formula, symmetry, case, experiment, theory, remark, result
rhombohedral Hf₂Zr₂C₃N, R-3m, -, -, GGA-PBEsol, -, lattice parameter a 3.265 Å; length of lattice vector c 31.97 Å
rhombohedral NiFe (11-20) surface, R-3m, film thickness 5.0 Å, -, GGA-PBE, -, surface energy per unit area 2.19 J m⁻²
TiRuGe, P4/nmm, "(001) surface, 12.1 Å film", -, MACE-MPA-0 (machine-learned potential), -, surface energy per unit area 1.18 J m⁻²
monoclinic SnSi₂O₆ (001) surface, C2/c, film thickness 10.2 Å, -, rigid-ion Morse (force field), -, surface energy per unit area 2.21 J m⁻²
ZrSn₂S₆, -, "P substitutional on S (P_S) (next to 1 Sn and 2 Zr) in a sheet, doped with 5.56% phosphorus", -, GGA-PBEsol, doubtful, work function 6.17 eV
cubic Cs₃TeF, Pm-3m, "neutral Te vacancy (V_Te), 35-atom host supercell", -, PBE+D3(BJ), -, calculated largest energy gap near the Fermi level 1.533 eV; calculated highest occupied to lowest unoccupied eigenvalue gap 0.358 eV
gamma-TiCu (100) surface, -, film thickness 9.4 Å, -, EAM (force field), -, surface energy per unit area 1.69 J m⁻²
EuCo2Al9, P6/mmm, "neutral Al interstitial, 24-atom cell", -, GGA-PBE, -, maximum displacement of a host atom from its unrelaxed position 1.132 Å
orthorhombic NbWSi₄, Cmmm, -, -, MACE-MPA-0 (machine-learned potential), -, GH 164.0 GPa; Hill-averaged Young's modulus 403.3 GPa; ν_VRH 0.229; longitudinal sound velocity vl (polycrystalline) 7.762 km s⁻¹; isotropic aggregate VS 4.600 km s⁻¹; Debye temperature from elastic constants 631.0 K
orthorhombic Pb₂Si₂Ge₃C, Fmm2, -, -, PET-OMat-S (machine-learned potential), -, highest Gamma-point phonon wavenumber of the calculated cell 767.3 1/cm
monoclinic TaVO₅ (010) surface, P2₁/m, film thickness 5.6 Å, -, GGA-PBEsol, -, electron affinity 4.87 eV
SbVTe4, Pmn21, "(100) surface, 3.6 Å film", -, GGA-PBEsol, -, calculated band gap 0.61 eV
trigonal Zn₂SeTe, P3m1, "neutral Zn vacancy (V_Zn) (next to 1 Se and 3 Te), biaxially strained by +3% in the (0001) plane, supercell of 36 atoms, pure-element chemical potentials", -, MACE-MPA-0 (machine-learned potential), -, formation enthalpy 1.95 eV
monoclinic Be₂CdZnTe₂Se₂, Cm, -, -, PBE+D3(BJ), -, heat of formation -0.44 eV/atom
AgCrSSe, R3m, "P substituting for Se, 1 in 7", -, GGA-PBE, -, lattice parameter a 3.629 Å; length of lattice vector c 20.67 Å; average bond length at the dopant site (6 nearest neighbors) 2.494 Å; relative change in volume per atom -1.499 %
hexagonal cadmium telluride (11-20) surface, -, film thickness 9.3 Å, CdTe (F-43m): electron affinity 4.4 eV (approximate value), HSE06@PBE, -, electron affinity 3.66 eV